Computed values

At the r²SCAN+rVV10 level, Tl8Si3Te3Se7 (space group P1) shows a density of 6.71 g/cm³, an energy above competing phases of 53 meV/atom and a cohesive energy of 3.26 eV/atom.
At the r²SCAN+rVV10 level, P-copper tungsten sulfide shows a density of 4.85 g/cm³, an energy above competing phases of 46 meV/atom and a cohesive energy of 4.65 eV/atom.
In experiments on ZnS (P63mc), the density is 4.09 g/cm³ (wurtzite 2H, X-ray density). In experiments on ZnS (zinc blende, F-43m), the cohesive energy is 609 kJ/mol. According to r²SCAN, wurtzite zinc(II) sulfide has a density of 4.13 g/cm³, an energy above competing phases of -597 meV/atom and a cohesive energy of 3.19 eV/atom.
According to rev-vdW-DF2, B2SeS (space group R3m) has a density of 3.68 g/cm³ and an energy above competing phases of 51 meV/atom.